Computed values

Crystal & Case & Functional & Remark & Result \\
\hline
one B atom on free-standing monolayer h-BN with a divacancy & saddle-point configuration for penetration & rev-vdW-DF2 on r2SCAN+rVV10 geometries & changing places with one of the sheet's atoms may be far easier & net spin moment 1 μB \\
H-decorated O vacancy near the interface of amorphous Al2O3 on amorphous In3GaZn2O8 & 6.7 Å deep in a-In3GaZn2O8, measured from interface 2 & hybrid DFT (HSE06) & one site in one model; the passivant doesn't stay bonded at the defect & net spin moment (charge state +3) 0.00 μB; length of the H atom's shortest bond, to O (charge state +3) 0.996 Å; intrinsic atomic orbital (IAO) charge of the H atom (charge state +3) 0.38 e \\
an O vacancy with added H near the interface of amorphous Al2O3 on amorphous InGaZnO4 & 2.0 Å into the amorphous Al2O3 from interface 1 & hybrid DFT (HSE06) & one site in one model; the passivant doesn't stay bonded at the defect; its depth differs with its charge & net spin moment (charge state +3) 0.00 μB; length of the H atom's shortest bond, to O (charge state +3) 0.990 Å; intrinsic atomic orbital (IAO) charge of the H atom (charge state +3) 0.38 e \\
Si-on-C substitutional center near the interface of SiO2 with the polar basal planes of 4H-SiC & SiO2 on C-face 4H-SiC(000-1), interface 2, 0.4 Å deep in the 4H-SiC, site with 4 Si neighbours & hybrid DFT (HSE06) & one site in one model & net spin moment (charge state -1) 1 μB; length of the Si atom's shortest bond, to Si (charge state -1) 2.181 Å; intrinsic atomic orbital (IAO) charge of the Si atom (charge state -1) -0.28 e; largest Hirshfeld spin of one atom, on Si (charge state -1) 0.56 μB \\
V_O + H + F near the a-SiO2/a-InGaZnO4 interface (model 2) & 2.3 Å deep in a-InGaZnO4, measured from interface 1 & hybrid DFT (HSE06) & one site in one model & net spin moment (charge state +2) 0.00 μB \\
free-standing hexagonal BN monolayer with one B atom replaced by W & - & hybrid DFT (HSE06) & such sites, shapes and spins missed their lab check & net spin moment (charge +2) 1 μB; distance from the W atom to its nearest neighbour, N (charge +2) 1.81 Å; Bader charge of the W atom (charge +2) 2.17 e; net spin moment (charge +1) 2 μB; distance from the W atom to its nearest neighbour, N (charge +1) 1.86 Å; Bader charge of the W atom (charge +1) 1.89 e \\
an O vacancy with added 2 H near the interface of amorphous HfO2 on amorphous InGaZn4O7 & 1.0 Å into the amorphous HfO2 from interface 1 & hybrid DFT (HSE06) & one site in one model; the passivant doesn't stay bonded at the defect; the defect moves or rebonds away from this site; its depth differs with its charge & net spin moment (charge state +4) 0.00 μB \\
adatom of O on free-standing monolayer ZrNCl (β) & - & hybrid DFT (HSE06) & the same atoms are lower as another defect; such sites, shapes and spins missed their lab check & net spin moment (charge 0) 0.0 μB; distance from the O atom to its nearest neighbour, Cl (charge 0) 1.61 Å; height of the O atom above the sheet's outer atomic plane (charge 0) 0.21 Å; Bader charge of the O atom (charge 0) -0.85 e; net spin moment (charge -1) 1 μB; distance from the O atom to its nearest neighbour, Zr (charge -1) 1.96 Å \\
near-interface O vacancy in Al2O3/Si(001) & interface 2 between the lower (001) face of Si and amorphous Al2O3, 3.8 Å into the Al2O3, 3 Al nearest neighbours & hybrid DFT (HSE06) & one site in one model & net spin moment (charge state +1) 1 μB; shortest distance across the vacancy, Al-Al (charge state +1) 2.97 Å; largest Hirshfeld spin of one atom, on Al (charge state +1) 0.41 μB \\
Si dangling bond (backed by two Si and one Ge) with added F near the interface of HfO2/SiO2 on Si0.5Ge0.5(001) strained to Si & interface 1 (upper (001) face of Si0.5Ge0.5 under SiO2), 0.6 Å into Si0.5Ge0.5 & hybrid DFT (HSE06) & one site in one model & net spin moment (charge state 0) 0.00 μB; length of the F atom's shortest bond, to Si (charge state 0) 1.61 Å; intrinsic atomic orbital (IAO) charge of the F atom (charge state 0) -0.54 e \\
one H2O molecule on free-standing nanoporous graphene (one C6 ring removed, 6 pore-edge C atoms replaced by N) & dissociated and chemisorbed & HSE06-D3(BJ) on r2SCAN+rVV10 geometries & one such state, which may not be the lowest; the spin state depends on the k-mesh & net spin moment 2 μB \\
Si vacancy with added 4 H near the interface of SiO2 on Si(001) (model 3) & Si side of interface 1, d = 3.4 Å & hybrid DFT (HSE06) & one site in one model & net spin moment (charge state 0) 0.00 μB \\
an adatom of Sb on free-standing monolayer phosphorene & - & hybrid DFT (HSE06) & such sites, shapes and spins missed their lab check & net spin moment (charge +1) 0.0 μB; distance from the Sb atom to its nearest neighbour, P (charge +1) 2.52 Å; height of the Sb atom above the sheet's outer atomic plane (charge +1) 1.73 Å; Bader charge of the Sb atom (charge +1) 0.44 e; net spin moment (charge 0) 1 μB; distance from the Sb atom to its nearest neighbour, P (charge 0) 2.45 Å \\
adatom of H on free-standing monolayer MoS2 (2H) under 4% biaxial tension & - & hybrid DFT (HSE06) & a carrier spreads over the cell; such sites, shapes and spins missed their lab check & net spin moment (charge 0) 1 μB; distance from the H atom to its nearest neighbour, S (charge 0) 1.35 Å; height of the H atom above the sheet's outer atomic plane (charge 0) 1.23 Å; Bader charge of the H atom (charge 0) 0.07 e \\
N-decorated O vacancy near the interface of amorphous Al2O3 on amorphous InGa3Zn2O8 & 0.3 Å deep in a-InGa3Zn2O8, measured from interface 1 & hybrid DFT (HSE06) & one site in one model & net spin moment (charge state +3) 2 μB; length of the N atom's shortest bond, to O (charge state +3) 1.233 Å; intrinsic atomic orbital (IAO) charge of the N atom (charge state +3) -0.25 e; largest Hirshfeld spin of one atom, on N (charge state +3) 1.05 μB \\
Re substituting for W in free-standing monolayer 2H-WSe2 & - & hybrid DFT (HSE06) & such sites, shapes and spins missed their lab check & net spin moment (charge -1) 0.0 μB; distance from the Re atom to its nearest neighbour, Se (charge -1) 2.44 Å; Bader charge of the Re atom (charge -1) 0.63 e \\
near-interface N vacancy in Si4O5N2/Si(001) & a-Si4O5N2 side, 3.7 Å from interface 2, site with 3 Si nearest neighbors & hybrid DFT (HSE06) & one site in one model; the defect moves or rebonds away from this site & net spin moment (charge state +1) 0.00 μB; shortest distance across the vacancy, Si-Si (charge state +1) 3.01 Å \\
Cl_S defect in a free-standing 1T-SnS2 monolayer & - & hybrid DFT (HSE06) & such sites, shapes and spins missed their lab check & net spin moment (charge +1) 0.0 μB; distance from the Cl atom to its nearest neighbour, Sn (charge +1) 2.76 Å; Bader charge of the Cl atom (charge +1) -0.64 e; net spin moment (charge -1) 0.0 μB; distance from the Cl atom to its nearest neighbour, Sn (charge -1) 2.70 Å; Bader charge of the Cl atom (charge -1) -0.65 e \\
C substituting for Te in free-standing monolayer 2H-WTe2 & - & hybrid DFT (HSE06) & such sites, shapes and spins missed their lab check & net spin moment (charge -2) 0.0 μB; distance from the C atom to its nearest neighbour, W (charge -2) 2.00 Å; Bader charge of the C atom (charge -2) -1.25 e \\
interstitial H near the interface of Si0.75Ge0.25 on Si(001) with the Si0.75Ge0.25 coherently strained & bonded to 2 Si (charge +1) or 1 Si (charge -1), 4.1 Å into Si from interface 1 & hybrid DFT (HSE06) & one site in one model & net spin moment (charge state -1) 0.00 μB; length of the H atom's shortest bond, to Si (charge state -1) 1.714 Å; intrinsic atomic orbital (IAO) charge of the H atom (charge state -1) -0.24 e \\
germanium dangling bond back-bonded to three germanium atoms near the interface of HfO2 with Ge(001) & in the germanium, 0.4 Å away from interface 1 with HfO2, top (001) face & hybrid DFT (HSE06) & one site in one model & net spin moment (charge state -1) 0.00 μB; length of the Ge atom's shortest bond, to Ge (charge state -1) 2.498 Å; intrinsic atomic orbital (IAO) charge of the Ge atom (charge state -1) -0.04 e \\
sulfur substituting for selenium in a free-standing black-phosphorus-like puckered SnSe monolayer & - & hybrid DFT (HSE06) & such sites, shapes and spins missed their lab check & net spin moment (charge 0) 0.0 μB; distance from the S atom to its nearest neighbour, Sn (charge 0) 2.56 Å; Bader charge of the S atom (charge 0) -1.05 e; net spin moment (charge -2) 0.0 μB; distance from the S atom to its nearest neighbour, Sn (charge -2) 2.52 Å; Bader charge of the S atom (charge -2) -1.06 e \\
interstitial O near the interface of HfO2/SiO2 on Si(001) & 1.1 Å into the amorphous SiO2 from interface 1, the upper (001) face of Si against SiO2, bonded to 2 Si at charge 0, bonded to 2 Si at charge -2 & hybrid DFT (HSE06) & one site in one model; its depth differs with its charge & net spin moment (charge state -1) 1 μB; length of the O atom's shortest bond, to Si (charge state -1) 1.616 Å; intrinsic atomic orbital (IAO) charge of the O atom (charge state -1) -0.85 e; largest Hirshfeld spin of one atom, on O (charge state -1) 0.67 μB \\
a Si dangling bond (backed by two Ge and one Si) with B in place of the Si near the interface of HfO2/SiO2 on Si0.75Ge0.25(001) strained to Si & 0.6 Å into the Si0.75Ge0.25 from interface 4, the lower (001) face of Si0.75Ge0.25 against SiO2 & hybrid DFT (HSE06) & one site in one model & net spin moment (charge state -1) 1 μB; length of the B atom's shortest bond, to Si (charge state -1) 2.015 Å; intrinsic atomic orbital (IAO) charge of the B atom (charge state -1) -0.67 e; largest Hirshfeld spin of one atom, on B (charge state -1) 0.43 μB \\